With r²SCAN+rVV10, we obtain for the Bi$_2$Ir$_2$O$_7$(111) (Fd$\bar{3}$m)/Cr(111) (Im$\bar{3}$m) interface a work of separation of 3.66 J/m², a shortest distance across of 1.87 Å and a contact potential of 2.02 eV.